DFT results

Crystal  Symmetry  System  Functional  Remark  γ<sub>surf</sub> [J/m2]
SnHg<sub>3</sub>Se<sub>4</sub>  No. 121  (1 0 0) surface plane, 15.7 Å thick film  rMS-RPBEl  doubtful: it includes the strain energy of another functional's geometry  0.1